{"formula": "Mn2Au2O5", "sg": "C2/m", "xc": "r2SCAN+U", "formation enthalpy [eV/atom]": -1.17}
{"formula": "S (elemental sulfur)", "sg": "C2", "xc": "rev-vdW-DF2", "formation enthalpy [eV/atom]": 0.02, "experiment": "S (monoclinic, P21/c): formation enthalpy = 0.3 kJ/mol, or 0.0031 eV/atom (298 K, calorimetry)"}
{"formula": "CoTi2N2", "sg": "P4/nmm", "xc": "r2SCAN meta-GGA", "largest atom-resolved magnetic moment [Bohr magnetons]": 1.82, "Js [T]": 0.00, "magnitude of the spin polarization at the Fermi level [%]": 0.00, "energy gain of the FM state over the most stable alternative spin configuration [meV per magnetic atom]": -18}
{"formula": "Re1 Sc2", "sg": "C2/m", "xc": "r2SCAN meta-GGA", "formation enthalpy [eV/atom]": -0.16}
{"formula": "B4 Co8 Fe1 Ir3", "sg": "Pm", "xc": "r2SCAN meta-GGA", "shear elastic modulus [GPa]": 73, "Young's modulus E [GPa]": 200}
{"formula": "Br1 H1 O1 Sn1", "sg": "P-42_1c", "xc": "r2SCAN+rVV10", "formation enthalpy [eV/atom]": -1.08}
{"formula": "In1 Sc1 Se4 Zn1", "sg": "P2_1/m", "xc": "r2SCAN+rVV10", "net magnetic moment μ [μ_B/atom]": 0.00}
{"formula": "As2 Ca1 Cu2 Mg1", "sg": "P-3m1", "xc": "r2SCAN meta-GGA", "density [g/cc]": 5.24, "energy above the lowest-energy combination of other phases [meV per atom]": 43, "atomisation energy per atom [eV/atom]": 3.57}
{"formula": "O12 Ru2 Sr7", "sg": "R32", "case": "double counting: following, bands: pbesol, kelvin: 600", "xc": "PBEsol+DMFT at 600 K", "proportion of states on the magnetic ions at the poorer edge of the DMFT band gap, defined as 0 if the gap is absent or set by a broad band [%]": 49}
{"formula": "Mg3(BO3)(CO3)(OH)", "sg": "P-1", "xc": "HSE06 hybrid DFT", "theoretical bandgap [eV]": 7.14}
{"formula": "Cu1 Ga1 Mo1 O5", "sg": "P-1", "xc": "r2SCAN+rVV10", "density [g/cc]": 5.56, "energy above the lowest-energy combination of other phases [meV per atom]": 39, "atomisation energy per atom [eV/atom]": 5.23}
{"formula": "In2 S4 Te1", "sg": "I4/m", "xc": "r2SCAN+rVV10", "net magnetic moment μ [μ_B/atom]": 0.00}
{"formula": "N4 Y5", "sg": "P-1", "xc": "r2SCAN meta-GGA", "net magnetic moment μ [μ_B/atom]": 0.00}
{"formula": "Fe2 Mn1 N1 Ti3", "sg": "F-43m", "xc": "r2SCAN meta-GGA", "largest atom-resolved magnetic moment [Bohr magnetons]": 2.67, "Js [T]": 0.63, "magnitude of the spin polarization at the Fermi level [%]": 27, "energy gain of the FM state over the most stable alternative spin configuration [meV per magnetic atom]": 47}
{"formula": "Li3 Rb1 S4 Ti1", "sg": "P-1", "xc": "HSEsol", "theoretical bandgap [eV]": 3.42}
{"formula": "NbMnSi", "sg": "P-62m", "xc": "DFT (PBEsol)", "largest atom-resolved magnetic moment [Bohr magnetons]": 1.47, "Js [T]": 0.00, "magnitude of the spin polarization at the Fermi level [%]": 0.00, "energy gain of the FM state over the most stable alternative spin configuration [meV per magnetic atom]": -55}
{"formula": "Al1 O5 Sr2 Y1", "sg": "P2_1/m", "xc": "r2SCAN meta-GGA", "formation enthalpy [eV/atom]": -3.32}
{"formula": "Sb3 Sn1 Sr1 Y1", "sg": "P3m1", "xc": "r2SCAN meta-GGA", "density [g/cc]": 5.62, "energy above the lowest-energy combination of other phases [meV per atom]": 49, "atomisation energy per atom [eV/atom]": 3.63, "D(EF) [per eV per atom]": 0.21}
{"formula": "Ca1 Cu2 O3", "sg": "C2/c", "xc": "r2SCANh", "theoretical bandgap [eV]": 2.39}
{"formula": "Ba1 Cl1 O2(101) surface", "sg": "P-4m2", "xc": "r2SCAN meta-GGA", "remark": "perhaps lowered by a distortion", "surface energy per unit area [J/m2]": 0.17}
{"formula": "BiOF (bismuthyl fluoride)", "sg": "P4/nmm", "xc": "a learned potential, Reuss's bound at 300 K, on a structure that the potential relaxed and DFT didn't", "MLFF Reuss bound on the bulk modulus at room temperature [GPa]": 118.4}
{"formula": "orthorhombic FeAlO3", "xc": "r2SCAN+U", "shear elastic modulus [GPa]": 91, "Young's modulus E [GPa]": 237}
{"formula": "Ba2 Mg1 Se4(010) surface", "sg": "C222", "xc": "r2SCAN+rVV10", "surface energy per unit area [J/m2]": 0.38}
{"formula": "B4 Mg1 N4", "sg": "P-3m1", "xc": "r2SCAN meta-GGA", "formation enthalpy [eV/atom]": -0.90}
{"formula": "Ga1 Si1 Ti2", "sg": "Pmc2_1", "xc": "r2SCAN meta-GGA", "net magnetic moment μ [μ_B/atom]": 0.00}
{"formula": "Ca3NbO6", "sg": "R-3", "xc": "r2SCAN meta-GGA", "bulk modulus B0 [GPa]": 109}
{"formula": "Hf1 Se6 Sn1 W1", "sg": "P-31m", "xc": "r2SCAN+rVV10", "atomic volume [Å3/atom]": 24.9}
{"formula": "As4 Mn3", "sg": "C2/m", "xc": "r2SCAN meta-GGA", "formation enthalpy [eV/atom]": -0.32}
{"formula": "Fe1 Mo1 Na1 O5", "sg": "C2/c", "xc": "HSE06 hybrid DFT", "theoretical bandgap [eV]": 2.91}
{"formula": "MgMn3O4", "sg": "P-43m", "xc": "r2SCAN meta-GGA", "atomic volume [Å3/atom]": 12.6}
{"formula": "Li4CoFeS4", "sg": "I-4", "xc": "r2SCAN meta-GGA", "density [g/cc]": 2.69, "energy above the lowest-energy combination of other phases [meV per atom]": 100, "atomisation energy per atom [eV/atom]": 3.78}
{"formula": "lithium calcium aluminium fluoride (LiCAF)", "xc": "r2SCAN+rVV10", "density [g/cc]": 3.04, "energy above the lowest-energy combination of other phases [meV per atom]": -16, "atomisation energy per atom [eV/atom]": 5.33, "experiment": "density = 2.99 g/cm³ (trigonal, 300 K)"}